Compound & Space group & Case & Functional & Remark & Result \\
\hline
triclinic KGeTe$_{3}$ & P$\bar{1}$ & Ba on the K site, 1/6 substitution & r2SCAN+SOC & doubtful: it includes the strain energy of another functional's geometry & substitution energy -1.38 eV \\
orthorhombic YFe$_{6}$Ga$_{6}$ & Immm & neutral Fe-on-Ga antisite (site 2 of 3), supercell size: 26 atoms & PBEsol & - & mean outward shift of the defect site's first shell of neighbours -0.029 Å; largest shift of a host atom 0.081 Å \\
WIrCo2 & Cmcm & (110) surface, 9.1 Å film & r2SCAN+rVV10 & - & density of states within about 0.2 eV of the Fermi level 0.661 states/eV per atom; spin polarisation near the Fermi level -9.62 %; largest spin moment on one atom 1.533 μB \\
NaRuPb2O6 & P21/c & - & r2SCAN & - & shortest distance between two atoms 1.926 Å \\
trigonal AlSnO$_{3}$ & P$\bar{3}$1m & Zn on the Al site, 1/6 substitution & mBEEF & doubtful: it includes the strain energy of another functional's geometry & substitution energy 6.79 eV \\
rutile VO$_{2}$ & - & Si on the O site, dopant: Si, 6.25% & r2SCAN & doubtful: the cell's symmetry or starting geometry may have kept it from a lower structure & density of states within about 0.4 eV of the Fermi level 0.405 states/eV per atom; spin polarisation near the Fermi level 67.90 %; net spin moment of the cell 7.446 μB; largest spin moment on one atom 1.485 μB \\
Pb4SnSe3TeS & Pm & - & SOGGA & - & energy of mixing from Pb4SnSe3Te2 and Pb4SnSe3S2 in the R3m structure 20.06 meV/atom \\
tetragonal YSeF & P4/nmm & - & EV93 & doubtful & mean electronic relative permittivity 6.586; long-wavelength refractive index (mean over directions) 2.566 \\
CaP$_{3}$ & - & film, in (110) orientation,, approx. thickness 11 Å, Sb instead of the outermost P & HSE06 & - & computed band gap 0.00 eV \\
tetragonal VB & I4$_{1}$/amd & - & HSE12s & - & density of states within about 0.4 eV of the Fermi level 0.265 states/eV per atom \\
triclinic Ti$_{3}$Se$_{2}$S$_{3}$Te & P1 & - & BEEF-vdW & - & density of states within about 0.4 eV of the Fermi level 0.391 states/eV per atom; energy of mixing from Ti3S5Te and Ti3Se5Te in the P31m structure -2.023 meV/atom \\
orthorhombic FePd$_{3}$Cu & Cmcm & - & PBEsol & - & lattice constant a 3.885 Å; lattice constant b 17.89 Å; lattice constant c 3.871 Å; density 10.83 g/cm³; mean distance to the nearest neighbour 2.589 Å; shortest distance between two atoms 2.578 Å \\